Calculated properties

compound, space group, case, functional, remark, γ_surf [J/m²]
strontium ruthenium rhodium phosphide (SrRuRhP2), I-4m2, "(100)-oriented surface, 7.9 Å slab", DFT (r2SCAN), -, 1.45
TiTaSn intermetallic, I4/mmm, "(001)-oriented surface, 7.3 Å slab", hybrid DFT (HSE06), doubtful: it includes the strain energy of another functional's geometry, 0.97